When an O atom (bonded to 4 Zn; 2.68 Å from the defect) at interstitial H (charge -1; as H on metal; nearest metals Ga at 1.7 Å, Zn at 2.0 Å, Zn at 2.4 Å, Zn at 2.8 Å and Zn at 3.2 Å) in amorphous 2:1:3 indium-gallium-zinc oxide is calculated with LAK on r2SCAN geometries (remark: such values missed their lab check; a learned potential made the glass; usually not the lowest form at this charge), the C_Q (e²qQ/h) of ¹⁷O is 1.85 MHz.
We ran HSE06 hybrid DFT on a $\mathrm{Al_{Si}}$ center in alpha-quartz silicon dioxide (charge 0, spin 1/2, about C1 symmetry, nucleus: O with 2 Si at 1.60 to 1.62 Å, 2.57 Å from the atom with the most spin) (remark: HSE06, which gave the structure, may spread the hole too far) and found that its l = 1 component of the spin population in the atom's PAW sphere is 0.064 electrons.
When H$_2$O adsorbed on the clean Ta(110) surface (0.81 intact molecules per nm²) is calculated with r2SCAN+rVV10 (remark: at best metastable, as a reacted form is lower in r2SCAN+rVV10), the shortest adsorbate–surface O–Ta distance is 2.41 Å and the largest Δd(O-H) on adsorption is 0.013 Å.
When a $\mathrm{C_{i}}$ center in monoclinic gallium(III) oxide (total magnetic moment 1 μB for q = +3 and 0 μB for q = +2, metastable configuration at q = +2) is calculated with r2SCAN meta-GGA (remark: one charge is never the lowest (negative U); this method missed its lab check), the (3+/2+) level relative to the valence band maximum is 1.40 eV and the (3+/2+) level's depth below the conduction band minimum is 1.62 eV.
When polar orthorhombic (Pca21) HfO2 with Sn on 6.25% of the cation sites and uncompensated vacancies on 3.12% of the O sites (stress-free, one quasi-random Hf30Sn2O62 cell, uniform polarization reversal with oxygen crossing the cation planes, through Pbcm) is calculated with r2SCAN meta-GGA (remark: the same calculation in r2SCAN+rVV10 missed its lab check; real films switch at far lower fields), the theoretical intrinsic coercivity from the steepest slope of the polarization-reversal path, forward is 16.7 MV/cm and the intrinsic switching field from the maximum slope of the energy path, backward is 16.8 MV/cm.
We ran PBE0-D3(BJ)//ωB97X-D3(BJ) on the gas-phase dissociation SnMe2(NMe2) → SnMe(NMe2) + CH3 (remark: not checked against measurements) and found that its bond strength (BDE, 0 K) is 1.25 eV.
When the formation of [Hg(NH$_3$)(OH)(H$_2$O)$_2$]⁺(aq) from [Hg(NH$_3$)(H$_2$O)$_5$]²⁺(aq) with release of H⁺ and 2 H$_2$O into solution is calculated with r2SCAN-D4/SMD//B3LYP-D4 with 12 explicit outer waters (remark: the same calculation in ωB97M-V/SMD missed its lab check; the method's mean absolute error on like measurements is 2.6 log units), the acid ionization constant (pK_a) at 25 °C is 0.6.
We ran r2SCAN meta-GGA on a Zn atom (bonded to 5 O; 3.85 Å from the defect) at interstitial H (charge +1; as a hydroxyl; nearest metals In at 2.6 Å, In at 2.7 Å, Zn at 2.8 Å, Zn at 3.0 Å and In at 3.1 Å) in InGaZnO$_4$ in a low-density amorphous state at 5.53 g/cm³ (remark: such values missed their lab check; a learned potential made the glass) and found that its ⁶⁷Zn quadrupolar coupling constant C_Q is -15.2 MHz and its EFG asymmetry parameter η is 0.77.
We ran rev-vdW-DF2 on Cl in place of one Ti atom 4.6 Å below the Si/Ti-terminated C54-TiSi2(131) surface (axes a < b < c, Cl relaxes off the site) (remark: a host atom moved far off its site; metastable, as a structure with a displaced host atom lies lower) and found that its Cl z-coordinate relative to the top atoms of the clean slab (positive towards vacuum) is -3.72 Å, its Cl off-centering distance is 1.12 Å, its shortest Cl–Si distance is 2.49 Å, its shortest Cl–Ti distance is 2.49 Å, its q$_{Bader}$(Cl) is -0.77 e and its maximum atomic displacement d$_{max}$ in the host is 1.26 Å.
When substitutional Hf at the Si site 2.5 Å below the Ni/Si-terminated NiSi(111) surface (lattice parameters b < a < c) is calculated with BEEF-vdW on rescaled rev-vdW-DF2 geometries (remark: the same calculation in rev-vdW-DF2 missed its lab check on pure metals), the energy to replace one silicon atom with hafnium using the elemental solids as reservoirs is 0.08 eV and the segregation energy E$_{seg}$ with respect to the same type of site at a depth of 4.9 Å (negative if this site is favoured) is -0.35 eV.
We ran r2SCAN ΔSCF on r2SCAN+rVV10 geometries on a surface O atom (bonded to H and 3 Mg, and to Al of the adsorbate; donating 2 H bonds to O; 0.3 Å above the adsorbate-free surface's top heavy atom) beside intact adsorbed AlMe2Cl on hydroxylated MgO(111), with 13.1 bridging OH per nm² (coverage 1.09 per nm²) (remark: its lab check passed, but had no case like this) and found that its O 1s BE (vs. E$_{vac}$ of the adsorbate-free surface, one-point calibration to experiment) is 535.05 eV, its O 1s chemical shift referenced to the substrate's own O 1s line is 2.82 eV, its initial-state component of the O 1s binding energy shift with respect to the substrate line is 2.39 eV and its final-state (screening) contribution to the O 1s binding energy shift from the substrate line is 0.43 eV.
When dissociation of adsorbed SiBr$_2$Cl$_2$ into SiBrCl$_2$* and Br* on Si-terminated t-WSi$_2$(112) (tetragonal) is calculated with optB88-vdW//rev-vdW-DF2 (remark: the same calculation in rev-vdW-DF2 missed its lab check), the forward barrier E$_a$,fwd, referenced to the adsorbed reactant is 0.36 eV and the apparent activation energy relative to the gas-phase reactant is -0.24 eV.